Within DFT (PBEsol), a substitutional Ag impurity at the Pd site (AgPd) (4-fold site) in Al2LaPd2 (P4/nmm) (substituted fraction x = 1/16) is found to have a substitution energy E_sub of 1.19 eV. BaCl2O8 (Fddd) was studied in DSH, where its calculated max. energy gap near E_F equals 10.91 eV and its calculated highest occupied to lowest unoccupied eigenvalue gap equals 10.91 eV. Within HSE06 hybrid DFT, a (110) slab of In2Pd8Zn (C2/m) (3.9 Å thick) is found to have a vacuum work function of 4.58 eV. Within HSE06 hybrid DFT, a neutral Ni-site vacancy (VNi) (site 2 of 4) in Au3Ni8Sc (R3m) (supercell of 36 atoms) is found to have a near-Fermi-level density of states (DOS, window half-width ≈ 0.4 eV) of 0.589 states/eV per atom. Within DFT (PBEsol), Ge5Se6 (C2/m) is found to have a formation energy of -0.23 eV per atom. Within r2SCAN meta-GGA, a (100) slab of CaHfO8V2 (I-4m2) (10.5 Å thick) is found to have an ionisation energy of 7.69 eV. Within MS0, a substitutional Nb impurity at the U site (NbU) (10-fold site) in Al2Si3U3 (I4cm) (substituted fraction x = 1/12) (remark: doubtful: it includes the strain energy of another functional's geometry) is found to have a substitution energy E_sub of -1.32 eV. Within PET-OMAD-S (machine-learned potential), a neutral H interstitial defect (H_i) in Nb6TaTi (Amm2) (32-atom supercell, referenced to the pure elements) is found to have a formation energy of -0.50 eV. Within DFT (PBEsol), a (001) slab of Al2NiTb (Cmcm) (10.3 Å thick) is found to have a vacuum work function of 4.01 eV. Within r²SCAN+D3(BJ), IrO5SrZn (C2/c) is found to have a near-Fermi-level density of states (DOS, window half-width ≈ 0.4 eV) of 0.223 states/eV per atom, a near-E_F spin polarization of 31.06 % and a largest single-site spin moment (m_max) of 1.267 μ_B. CaGe2P2 (R-3m) was studied in DFT-LDA, where its near-Fermi-level density of states (DOS, window half-width ≈ 0.4 eV) equals 0.116 states/eV per atom. A substitutional Pb impurity at the Pt site (PbPt) in BPt2 (P63/mmc) (substituted fraction x = 1/16) was studied in r2SCAN meta-GGA, where its substitution energy E_sub equals 1.11 eV. A (11-20) slab of AuCu2InSn4 (P-3m1) (10.8 Å thick) was studied in DFT-LDA, where its vacuum work function equals 4.42 eV. Within HSE06 hybrid DFT, a (11-20) slab of F6Na2Th (P-31m) (8.4 Å thick) is found to have an ionisation energy of 8.57 eV. Within r2SCAN meta-GGA, the (110) surface of WNi2 (Immm) (8.5 Å film) is found to have a near-Fermi-level density of states (DOS, window half-width ≈ 0.2 eV) of 0.598 states/eV per atom. Within r2SCAN meta-GGA, the (110) surface of VNi2Al (Fm-3m) (10.1 Å film) is found to have a surface energy γ of 2.11 J/m². ordered NaBr0.2I0.8 (I4/mmm) was studied in PET-MAD-S 1.6 (machine-learned potential), where its volume equals 31.9 Å³/atom. ordered Ga0.5Al0.5Sb (Pca21) was studied in r2SCAN meta-GGA, where its formation energy equals -0.12 eV per atom. Within MGGAC, CsAlTe2 (I4/mcm) is found to have a calculated VBM–CBM gap of 2.99 eV. A bismuth atom occupying an aluminum lattice site in AgAlS2 (P3m1) (substitution level 1/9) was studied in DFT (PBEsol), where its substitution energy E_sub equals 2.45 eV. Within r2SCAN meta-GGA, AgCuSi2Sr (I-4m2) is found to have a unit-cell edge length a of 4.288 Å and a cell length c of 10.20 Å. A neutral P-on-As antisite (PAs) (site 1 of 3) in As5Ga6P (R3) (24-atom supercell, referenced to the pure elements) was studied in PBEsol+D3 (remark: doubtful: it includes the strain energy of another functional's geometry), where its formation energy equals -0.11 eV. InPtZr (F-43m) was studied in DFT (PBEsol) (remark: doubtful: the average over energy may be far from the value at the Fermi level itself, and can even change the other way), where its near-Fermi-level density of states (DOS, window half-width ≈ 0.4 eV) equals 1.223 states/eV per atom. A (010) slab of ordered Ge0.75Si0.25C (Cm) (13.0 Å thick) was studied in r2SCAN meta-GGA, where its ionisation energy equals 4.94 eV.